Compound, Symmetry, System, Functional, Remark, Result
TiN(111)/orthorhombic Hf0.5Zr0.5O2/TiN(111) stack, -, added O atom (bonded to 6 Ti at 2.21 to 2.24 Å; 3.5 Å into the electrode from the electrode's outer plane that the polarization points towards) at O on N's site (3.5 Å into the electrode from the electrode's outer plane that the polarization points towards) in a stack, PBEsol ΔSCF on r2SCAN geometries, atoms' shifts narrowly missed their lab check; one small model of the interface; the stack's own moments are left out; the shift's zero is unsure by a few tenths of an eV; includes this model's interface dipole, oxygen 1s binding-energy shift relative to the mean line of defect-free orthorhombic Hf0.5Zr0.5O2 atoms 3 to 5.5 Å from the metal -0.26 eV; initial-state part of the O 1s shift (relative to the mean line 3 to 5.5 Å from the metal in the orthorhombic Hf0.5Zr0.5O2 without the defect) 0.34 eV; final-state (screening) part of the O 1s shift (relative to the mean line 3 to 5.5 Å from the metal in the orthorhombic Hf0.5Zr0.5O2 without the defect) -0.60 eV
Hf0.5Zr0.5O2 (polar orthorhombic Pca2₁) doped with Sr on 3.12% of the cation sublattice and charge-balanced by vacancies on 1.56% of O sites, -, "(111) film, +2% biaxial strain, Zr16Hf15SrO63 SQS cell, homogeneous polarization switching with polar and spacer layers interchanged", r2SCAN+rVV10, another path to the same state is lower, volume per cation at the transition state 35.90 Å³; calculated VBM–CBM gap (at the transition state) 4.2 eV
an extra In atom in amorphous Ta3N5, -, "charge +3, mean over cells", r2SCAN+rVV10 on r2SCAN geometries, not checked against measurements; a learned potential made the glass; a lower path may be missing, energy barrier to migrate 10 Å from the most stable site 3.98 eV
bare Pt(111), -, "ordered monolayer of the carboxylic acid C5H10O2 (R-COOH → RCOO* + ½ H2, R = butyl), 3.75 molecules per nm², 1 per cell", rev-vdW-DF2, this kind of calculation missed its lab check; such changes were mostly too negative, WF shift vs. uncoated substrate -1.60 eV
Mo(CO)6 on unpassivated GaN(10-10), -, 1.01 intact molecules per nm², r2SCAN+rVV10, -, shortest bond length between an Mo atom of the adsorbate and an Ga atom of the surface 2.96 Å; shortest bond length between an O atom of the adsorbate and an Ga atom of the surface 2.05 Å; shortest bond length between an C atom of the adsorbate and an N atom of the surface 1.38 Å; largest change in molybdenum-carbon bond length on adsorption 0.212 Å; largest change in carbon-oxygen bond length on adsorption 0.128 Å
bare Mo(110), -, "C atom (bonded to H and 2 C, and to Mo of the surface) of intact adsorbed RuCp2, coverage 0.89 per nm²", RPBE ΔSCF on r2SCAN+rVV10 geometries, "not checked against measurements; partly dissociated, with a bond stretched by over 18%", "C 1s core-level shift relative to C bonded to H, 2 C and Ru in gas-phase RuCp2 (adsorbate-free surface's work function added) -1.65 eV"
monoclinic ZrO2, -, "nitrogen atom occupying an oxygen lattice site complexed with a niobium atom occupying a zirconium lattice site, charge +1, spin 1/2, on the O site with 3 Zr at a mean 2.09 Å, about C1 symmetry, nucleus: N with 1 Nb at 2.02 Å and 2 Zr at 2.19 to 2.25 Å, part of the defect and with the most spin", PBEsol on HSE06 geometries, this charge is never the stable one, a_iso(¹⁴N) 13.9 MHz; dipolar hyperfine coupling T of ¹⁴N (A∥ = A_iso + 2T) 31.5 MHz; CQ(¹⁴N) 5.60 MHz; ∫(ρ↑ − ρ↓) dV over the atom's Voronoi cell 0.737 electrons
adsorbed-state conversion of Hf(NH)F2 into Hf(HF)NF on (100)-oriented HfN with hafnium/nitrogen surface termination, -, -, harmonic transition-state theory on rev-vdW-DF2, "this method missed its lab check on barriers; probably too high; no saddle, and the path may rise further", log10 of the forward rate coefficient in s⁻¹ at 200 °C -15.0; log10 of the forward rate coefficient in s⁻¹ at 300 °C -10.1; log10 of the forward rate coefficient in s⁻¹ at 400 °C -6.6
"Hf0.5Zr0.5O2 in the tetragonal P42/nmc structure with Y replacing 12.5% of the cations, charge-balanced by vacancies on 3.12% of the O sites", -, "on a (111) polar-phase template at -2% epitaxial strain, in its own energetically favored orientation, one Hf14Zr14Y4O62 quasirandom configuration", r2SCAN+rVV10, this method missed its lab check, ΔE vs. polar Pca21 film -24.1 meV per formula unit
CuAu-type In0.5Ga0.5As, -, "antimony atom occupying a gallium lattice site, M_tot = 0 μ_B at q = +2, M_tot = 1 μ_B at q = +1", HISS, "such barriers missed their lab check, and real ones can be far lower", "classical electron capture barrier at charge +2 from the configuration coordinate diagram 0.00 eV; Marcus barrier height for electron trapping at the defect with charge +2 0.00 eV; height of the crossing point above the initial-state minimum in the configuration coordinate diagram, hole capture at q = +1 0.25 eV; Eb (Marcus), hole capture, q = +1 0.29 eV"
initially bare ZrN(100) with 4.8 N per 100 Å² replaced by O, -, in-plane supercell area: 0.84 nm2, r2SCAN+rVV10, -, number of broken back bonds per cell 0
gas-phase dissociative electron attachment e⁻ + La(SiMe3)Cl2 → La(SiMe3)Cl⁻ + Cl, -, -, ωB97M-V//ωB97X-D3(BJ), not checked against measurements, thermochemical reaction threshold ΔE(0 K) 4.46 eV
(101) surface of α-cristobalite SiO2 with a single-silanol density of 4.9 nm⁻², -, "Si atom (in CH5O3Si; bonded to H, O and C, and to O of the surface) of the adsorbed product of the step O-SiH2Me* + O3 → O-SiHMe(OOOH)* (earlier: SiH3Me binds at O-H and loses H as H2), areal coverage of 0.61 per square nanometer", r2SCAN on r2SCAN+rVV10 geometries, the product may have lower forms, "Q_Bader of Si (ground state) 2.95 e; q_Bader(Si) with the core hole (hole charge included) 2.56 e; ΔN_Bader of the adsorbate (core-hole state minus ground state, overestimates charge transfer) 0.21"
interstitial H in amorphous Ga-Zn oxide (Ga:Zn = 5:1), -, "174-atom sample no. 6, Fermi level at the conduction band minimum, against ½H2", DD-PBE0, a learned potential made the glass; not checked against measurements; includes a lasting rearrangement of the glass, formation energy of a hydroxyl with two nearby trapped electrons at the most stable site in charge state -1 -0.72 eV
"hydroxylated monoclinic HfO2(001), with 7.6 bridging OH per nm²", -, "band of the antisymmetric Hf-O stretch of OH bonded to two Hf (mixed with the symmetric Hf-O stretch of OH bonded to two Hf; Hf-O stretch of OH bonded to two Hf; 2 modes per cell) at the reacting site after the step O-H* + O-HfCl3* → (O)2HfCl2* + HCl (earlier: HfCl4 binds at O-H and loses Cl as HCl; one surface proton had also moved), 1.1 nm² cell", DFT-PBEsol, "such values missed their lab check in r2SCAN+rVV10; the product may have lower forms; less sure, as it couples to atoms that were held", intensity-weighted mean harmonic frequency 510 1/cm
"hexafluoroacetylacetone (enol) adsorbed on hydroxylated bixbyite In2O3(111), with 3.4 bridging OH per nm²", -, 0.56 intact molecules per nm², r2SCAN+rVV10, "at best metastable, as a reacted form is lower in r2SCAN+rVV10", "q_ads (Bader, net) -0.24 e; vacuum level shift ΔE_vac due to adsorption 0.44 eV"
Si2N2O, -, "struck N lattice atom, sinoite structure, axes c < b < a, PKA bonded to 3 Si, 200-atom supercell, 0 K, recoil about 3° off [010] and 26° from the nearest bond direction, impact parameter 0.6 Å to the N atom 2.8 Å ahead, single trajectory at 27.1 eV PKA energy", HSE06 on r2SCAN geometries, not checked against measurements, excess energy of the relaxed damaged cell over the undamaged cell 7.24 eV
NbN, "P-6m2, no. 187", "vacancy-assisted antimony migration, occupying the Nb lattice site, associated with a missing Nb atom", RPBE on r2SCAN geometries, not checked against measurements; activation energies built on it missed their lab check, "in-plane migration barrier, (001) plane 2.85 eV; upper-bound activation energy for migration in three dimensions 3.25 eV; peak energy of the highest impurity–vacancy exchange step, measured from the most strongly bound impurity–vacancy pair 1.42 eV"
InGaZnO4, "P2/m, no. 10", "lithium atom occupying a zinc lattice site complexed with a lithium atom occupying a zinc lattice site, Ga and Zn ordered in rows, charge -1, spin 1/2, about Cs symmetry, nucleus: O with 1 Ga at 1.89 Å and 2 Li at 2.01 Å, with the most spin", r2SCAN on HSE06 geometries, -, eQV_zz/h at the ¹⁷O nucleus -13.7 MHz; ∫(ρ↑ − ρ↓) dV over the atom's Voronoi cell 0.809 electrons
Ni3Si, "Pm-3m, no. 221", "ruthenium atom occupying a nickel lattice site, chemical-potential range limited by precipitation of the pure elements or by vacancies forming spontaneously, without other compounds as competing phases", DFT (r2SCAN), not checked against measurements, dissolution energy of Ru from bulk Ru (Ni-rich) 0.83 eV; dissolution energy of Ru from bulk Ru (Si-rich) 0.25 eV
amorphous GeO2, -, "reaction Ge-O + CH3OH → Ge-OCH3 + H-O of one molecule with one Ge-O bond, at one 1.74 Å bond picked as typical, with the attacked Ge bonded to 4 O, and the leaving O to 2 Ge at an angle of 126° to the bond", PBE0-D3(BJ) on r2SCAN+rVV10 geometries, "barely checked against measurements; a learned potential made the glass; other bonds change too; probably about 0.2 eV too low, to judge by coupled cluster on molecules; the highest of 2 saddles; includes the molecule's move from another atom, where it may react more easily", activation barrier ΔE‡ referenced to the molecule's most stable precursor state at the bond 1.49 eV
tungsten substituted on a Si site at the CSL interface between C54-type TiSi2(001) and bilayer graphene, -, "substituting for Si 1.8 Å from the interface plane, one solute atom per 0.59 nm², matched at 1:4 surface cells, rotated by 0.1°, graphene strained by -2.8% and -3.4%, with a the shortest axis and c the longest", r2SCAN+rVV10, "not checked against measurements; an idealized interface, with no sites tried inside the graphene", "solute segregation energy, referenced to a substitutional site in bulk TiSi2 (negative values favour segregation) -0.64 eV"
reaction H2* + Cl* → HCl* + H* on Al/Cu-terminated η2-CuAl(001) (axes b < c < a), -, -, optB88-vdW//rev-vdW-DF2, not checked against measurements, reaction energy for separately adsorbed reactants and products 1.35 eV
complex of Rh(C2H5)2Cl with Zn(C2H5)Cl formed when Rh(C2H5)Cl2 and Zn(C2H5)2 exchange ligands in the gas phase, -, singlet spin state, ωB97M-V//ωB97X-D3(BJ), not checked against measurements; a ground state's spin is unsure, "H(298 K) − ΣH(free reactants, 298 K) -247.8 kJ/mol"
amorphous In-Ga-Zn-O (In:Ga:Zn = 1:3:6), -, "O atom (neighbours Ga at 1.85 Å (which has 4 O), Zn at 1.97 Å (3 O), Zn at 2.04 Å (5 O), Zn at 2.21 Å (4 O); 2.92 Å from the defect) at an O vacancy (charge 0; the missing O was bonded to 1 Ga and 3 Zn; nearest metals Ga at 1.6 Å, Zn at 1.6 Å, Zn at 2.1 Å, Zn at 2.4 Å and Ga at 3.4 Å)", r2SCAN with half a core hole, such values missed their lab check; a learned potential made the glass, O K-edge absorption onset shift relative to the same atom without the defect -0.39 eV; shift in the center of gravity of the O K-edge absorption relative to the same atom without the defect 0.12 eV
amorphous Ga-Zn oxide (Ga:Zn = 2:1), -, "O atom (bonded to 2 Ga and 1 Zn; 2.98 Å from the defect) at interstitial H (charge -1; as H on metal; nearest metals Zn at 1.6 Å, Zn at 1.7 Å, Zn at 2.8 Å, Ga at 3.0 Å and Zn at 3.1 Å)", DFT (r2SCAN), "not checked against measurements; a learned potential made the glass; usually not the lowest form at this charge; without the cell's charged background, about 0.2 eV higher per unit of positive charge; with the core hole its sign may differ", initial-state O 1s core-level shift (CLS) from the mean O binding energy in the defect-free film -0.06 eV; initial-state O 1s core-level binding energy shift relative to the same atom in the defect-free structure -0.01 eV
Al(N(CH3)2)Cl2 adsorbed on Al-terminated Ni2Al3(10-11), -, -, RPBE//rev-vdW-DF2, the same calculation in rev-vdW-DF2 missed its lab check, "adsorption energy, with more negative values meaning stronger binding -1.78 eV; formation energy with Al(s), CH4(g), NH3(g), HCl(g) and H2(g) as reference species -1.76 eV"
substitutional La on the Hf site with a paired O vacancy at the 180° domain boundary on the (100) plane in polar Pca2₁ HfO2, -, "tetragonal-reversed, polar-in-register wall, charge +1, positions (0, 0, 0) and (-0.25, -0.25, 0.25) of the non-polar parent unit cell, 3-fold coordinated O, one defect every 51 Å² of wall", LDA on r2SCAN+rVV10 geometries, "not checked against measurements; uncorrected for its images' field, which can attract the wall", abs(ΔE) between the two domains 0.000 eV
antiferrodistortive SrTiO3, -, "silver atom occupying a titanium lattice site, charge -2, spin 1/2, about Ci symmetry, nucleus: O with 2 Ti at 1.88 to 2.01 Å and 2 Sr at 2.57 to 2.65 Å, 5.9 Å from the atom with the most spin, mean of 2 alike", PBEsol on HSE06 geometries, some of the distortion may be the host's own, "¹⁷O isotropic hyperfine coupling constant -3.11 MHz; axial component of the ¹⁷O hyperfine tensor, (A∥ − A_iso)/2 -1.02 MHz; eQV_zz/h at the ¹⁷O nucleus -0.44 MHz; ∫(ρ↑ − ρ↓) dV over the atom's Voronoi cell 0.006 electrons"
H:Si(100)-2×1 with both atoms of every dimer singly terminated, -, "reaction Si-H* + AlEt3 → Si-Et* + AlHEt2 (ligand's swap with surface hydrogen), computational cell spanning 1.18 nm^2", RPBE//r2SCAN+rVV10, not checked against measurements, "activation energy from the adsorbed state 1.16 eV; energy of the transition state with respect to the infinitely separated reactants 1.53 eV; reverse barrier from the adsorbed products 0.77 eV; overall Ea (max. rise from any state to a later state, incl. desorption) 1.53 eV"
reaction cyclo[C(CH2CH3)(Si)CHCHCHCH]* → (EtCp)* + Si* on Co/Si-terminated CoSi2(110), -, -, optB88-vdW//rev-vdW-DF2, the same calculation in rev-vdW-DF2 missed its lab check, activation barrier relative to the adsorbed reactant 0.62 eV
aqueous [Au(C2H8N2)(OH)], -, "linear, singlet, ligand bound by 1 amine N; ligand, in any protonation state: ethylenediamine", ωB97M-V/SMD//B3LYP-D4 with 12 explicit outer waters, -, combined IAO charge of all outer-sphere H2O molecules -0.24 e